Calculated properties

At the HSE06 on r2SCAN geometries level, interstitial Ti (Tiᵢ) diffusion in TaN (space group P6̄m2, #187) (remark: not checked against measurements; a lower path may be missing; a hybrid on so coarse a k-mesh is unreliable in a metal) shows an activation energy for migration within the (001) plane of 2.54 eV.

At the PBEsol ΔSCF on HSE06 geometries level, an O atom (bonded to 4 Zr at 2.12 to 2.29 Å; 4.4 Å into the amorphous ZrO2 from the interface) in a stack of amorphous ZrO₂ on an amorphous Al₂O₃ substrate (remark: atoms' shifts narrowly missed their lab check; one small model of the interface) shows an O 1s CLS vs. mean BE inside a-ZrO₂ of 0.27 eV, an initial-state O 1s CLS (vs. a-ZrO₂ interior average) of 0.25 eV and a core-hole screening contribution to the O 1s shift with respect to the average line in the interior of the amorphous ZrO₂ of 0.02 eV.

At the ωB97M-V/SMD//B3LYP-D4 level, the aqueous reaction Si(NH₂)₃-NHSiH₃ + H₃PO₄ + H₃O⁺ (Si–N cleavage, silicon nitride cluster model) (associative mechanism, 3 additional explicit waters, preformed etchant complex at 1 mol/L) (remark: this method missed its lab check) shows a relative electronic energy of the product complex (separated reactants set to zero) of -217.8 kJ/mol.

According to r2SCAN+rVV10, bis(dimethylamino)dimethylsilane adsorbed on clean TiSi₂(001) with the C54 structure (A = 1.57 nm² per cell) (remark: not checked against measurements; the slab has a lower form) has a molecular adsorption energy (negative if bound) of -1.28 eV.